Computed values

With MACE-MPA-0+D3(BJ) (machine-learned potential), we obtain for hexagonal MoSSe (#186) (+2.4% biaxial strain in the (0001) plane) an E_strained − E_unstrained of 17.77 meV/atom and an average in-plane normal stress (+ tensile, − compressive) of 5.928 GPa. With PET-OMat-S (machine-learned potential), we obtain for tetragonal barium iron niobate (#123) (-1.5% biaxial strain in the (001) plane) (remark: not the ground state) an E_strained − E_unstrained of 5.817 meV/atom and an average in-plane normal stress (+ tensile, − compressive) of -4.586 GPa. With PBE, we obtain for tetragonal perovskite lead titanate (-1.2% biaxial strain in the (100) plane) an E_strained − E_unstrained of 1.596 meV/atom and an average in-plane normal stress (+ tensile, − compressive) of -1.401 GPa. With r2SCAN, we obtain for tetragonal tungsten trioxide (#129) (-1.5% biaxial strain in the (100) plane, other dimensions held) an E_strained − E_unstrained of 7.413 meV/atom and an average in-plane normal stress (+ tensile, − compressive) of -5.947 GPa. Calculations on orthorhombic Al₄WTi (#38) (+2% uniaxial strain along [001]) with MACE-MPA-0 (machine-learned potential) yield an E_strained − E_unstrained of 2.368 meV/atom and a σ (uniaxial, tension positive) of 2.534 GPa. Calculations on orthorhombic ordered AlP₀.₂₅As₀.₇₅ (#38) (+3.6% shear strain between [001] and [010]) with PBEsol yield an E_strained − E_unstrained of 4.791 meV/atom and a shearing stress (τ) of 1.916 GPa. Calculations on orthorhombic Mo₂WSi₆ (#21) (-2% uniaxial strain along [100]) with PET-MAD-S 1.6 (machine-learned potential) yield an E_strained − E_unstrained of 6.189 meV/atom and a σ (uniaxial, tension positive) of -7.626 GPa. Calculations on 6H-SiC (P63mc) (+2.4% biaxial strain in the (11-20) plane) with EDIP (force field) yield an E_strained − E_unstrained of 17.75 meV/atom and an average in-plane normal stress (+ tensile, − compressive) of 11.11 GPa. Calculations on monoclinic Pb₃SSe₂ (#12) (+3.6% biaxial strain in the (001) plane, other dimensions held) with LDA yield an E_strained − E_unstrained of 26.48 meV/atom and an average in-plane normal stress (+ tensile, − compressive) of 4.177 GPa. With Stillinger-Weber (force field), we obtain for rhombohedral ordered HgS₀.₆Se₀.₂Te₀.₂ (#160) (-4.5% biaxial strain in the (0001) plane, other dimensions held) an E_strained − E_unstrained of 49.97 meV/atom and an average in-plane normal stress (+ tensile, − compressive) of -7.372 GPa. With PBEsol, we obtain for CdZnSe2 (P3m1) (-0.5% biaxial strain in the (0001) plane) an E_strained − E_unstrained of 0.482 meV/atom and an average in-plane normal stress (+ tensile, − compressive) of -0.494 GPa. Calculations on triclinic Sn₂Si₄CGe₅ (#1) (+1.5% shear strain between [001] and [010]) with GFN1-xTB (tight binding) yield an E_strained − E_unstrained of 0.548 meV/atom and a shearing stress (τ) of 0.533 GPa. With MACE-MPA-0 (machine-learned potential), we obtain for alpha-molybdenum disilicide (#139) (-0.75% biaxial strain in the (110) plane) an E_strained − E_unstrained of 2.780 meV/atom and an average in-plane normal stress (+ tensile, − compressive) of -4.436 GPa. Calculations on hexagonal CoTiGe (#189) (+1.5% biaxial strain in the (0001) plane, other dimensions held) with MACE-MPA-0 (machine-learned potential) yield an E_strained − E_unstrained of 6.666 meV/atom and an average in-plane normal stress (+ tensile, − compressive) of 4.926 GPa. With GFN1-xTB (tight binding), we obtain for SnGe (I-4m2) (+2.4% uniaxial strain along [110]) an E_strained − E_unstrained of 3.673 meV/atom and a σ (uniaxial, tension positive) of 2.354 GPa. Calculations on trigonal ordered Cd₀.₇₅Hg₀.₂₅S₀.₇₅Se₀.₂₅ (#156) (+1.2% shear strain between [1-100] and [11-20]) with SevenNet-0 (machine-learned potential) yield an E_strained − E_unstrained of 0.157 meV/atom and a shearing stress (τ) of 0.153 GPa. With MACE-MPA-0 (machine-learned potential), we obtain for monoclinic ordered Ge₀.₉₃₇₅Si₀.₀₆₂₅ (#6) (-3% uniaxial strain along [010]) an E_strained − E_unstrained of 7.930 meV/atom and a σ (uniaxial, tension positive) of -3.671 GPa. With r2SCAN, we obtain for chalcopyrite zinc germanium arsenide (+1.5% uniaxial strain along [001]) an E_strained − E_unstrained of 1.216 meV/atom and a σ (uniaxial, tension positive) of 1.220 GPa. With SevenNet-l3i5 (machine-learned potential), we obtain for Cu3Ti-type SnCu₃ (-2.4% biaxial strain in the (001) plane) an E_strained − E_unstrained of 5.268 meV/atom and an average in-plane normal stress (+ tensile, − compressive) of -2.475 GPa. Calculations on trigonal ordered SnS₀.₂₅Se₁.₂₅Te₀.₅ (#156) (+3% biaxial strain in the (0001) plane, other dimensions held) with PBE+D3 (remark: doubtful) yield an E_strained − E_unstrained of 15.81 meV/atom. With PBEsol, we obtain for delafossite RhCuO₂ (#166) (+1.5% biaxial strain in the (0001) plane) an E_strained − E_unstrained of 3.096 meV/atom and an average in-plane normal stress (+ tensile, − compressive) of 3.107 GPa. With PBEsol, we obtain for CdZn4S5 (R3m) (+1.2% biaxial strain in the (0001) plane) an E_strained − E_unstrained of 2.176 meV/atom and an average in-plane normal stress (+ tensile, − compressive) of 1.602 GPa. Calculations on rhombohedral manganese selenide (#166) (+2% biaxial strain in the (0001) plane, other dimensions held) with MACE-MPA-0 (machine-learned potential) yield an E_strained − E_unstrained of 6.683 meV/atom and an average in-plane normal stress (+ tensile, − compressive) of 2.606 GPa. Calculations on tetragonal ordered Cd₀.₂₅Zn₀.₇₅S₀.₅Te₀.₅ (#115) (-1.6% biaxial strain in the (001) plane) with PBE yield an E_strained − E_unstrained of 3.091 meV/atom and an average in-plane normal stress (+ tensile, − compressive) of -1.067 GPa.